DFT results

Experimentally, Te on CdP2 has a Schottky barrier for electrons of 1.2 eV (single crystal, 2e+16 carriers per cm³, n-type, metal deposited in vacuum, cleaved surface). We ran r2SCAN+rVV10 with HSE06 band edges on CdP₂(100) deposited on Te(101̄0) and found that its valence band offset of CdP₂ with respect to Te is -0.247 eV and its conduction band offset of CdP₂ with respect to Te is 1.46 eV.

When ZnSe(111)B covered by Ac₂O₃(0001), coincidence cell 2 is calculated with r2SCAN+rVV10, the work of interfacial separation is 0.854 J m⁻², the shortest nearest-neighbour distance across the interface is 1.87 Å and the dipole-induced potential shift at the interface is -0.455 eV.

When BaO₂H₂(101̄) covered by RuAl₂(001), coincidence cell 2 is calculated with r2SCAN+rVV10, the work of interfacial separation is 0.883 J m⁻², the shortest nearest-neighbour distance across the interface is 1.91 Å and the dipole-induced potential shift at the interface is 2.75 eV.

When La₀.₅Y₀.₅Al₀.₅In₀.₅O₃/SrTi₀.₇₅Zr₀.₂₅O₃ on NdGaO₃(001) is calculated with a dielectric-dependent hybrid+SOC (remark: this method failed a lab check: barrier for electrons), the conduction band offset of SrTi0.75Zr0.25O3 with respect to La0.5Y0.5Al0.5In0.5O3 is -2.63 eV.

When ZnAl₂Te₄(100) covered by WSi₂(001) is calculated with r2SCAN+rVV10 (remark: this method failed a lab check: work of separation), the work of interfacial separation is 0.512 J m⁻².

We ran r2SCAN+rVV10 on YTaO₄(111̄) covered by RhSi(100) (remark: this method failed a lab check: work of separation) and found that its work of interfacial separation is 0.945 J m⁻².

We ran r2SCAN+rVV10 on TeO₂(101) covered by Pd(111) (remark: this method failed a lab check: work of separation) and found that its work of interfacial separation is 1.12 J m⁻².

When Pm-3m NiAl(110) on I-42d AgAlTe2(110), fit 2 is calculated with r2SCAN+rVV10 (remark: this method failed a lab check: work of separation), the work of interfacial separation is 1.19 J m⁻².

When MgCd₂S₃ (Cmc2₁) is calculated with HSE06 with spin-orbit coupling where it matters, at 300 K, the m*_DOS,h (HSE06) is 1.87 m_0.

We ran r2SCAN+rVV10 on rhombohedral Al₂O₃(0001) covered by PtCoO₂(0001) and found that its shortest nearest-neighbour distance across the interface is 2.34 Å and its dipole-induced potential shift at the interface is 2.83 eV.

When SrMgAg₂ (P6₃/mmc) is calculated with MS2, the total magnetic moment per atom is 0.00 μB per atom.

When NbTi on amorphous SiO2 is calculated with r2SCAN with HSE06 band edges (remark: a learned potential made the glass; doubtful), the hole injection barrier is 5.30 eV.